Calculated properties

Q: What does r2SCAN meta-GGA give for an O vacancy near the interface of nitrided SiO2 on 4H-SiC(11-20) (z = 0.6 Å into a-SiO$_{2}$ (z = 0 at interface 1), bonding neighbors: 2 Si) (remark: one site in one model; one charge is only metastable; the defect moves or rebonds away from this site; the same calculation in HSE06 missed its lab check)?
A: The 0/-2 CTL referenced to the 4H-SiC VBM is 3.62 eV and the -1/-2 CTL referenced to the 4H-SiC VBM is 3.00 eV.